Zn4SeS3 in P-43m, F on Se's site | hybrid DFT (HSE06) | ε(+1/-1) − Ev: 2.45 eV | Ec − ε(+1/-1): 0.61 eV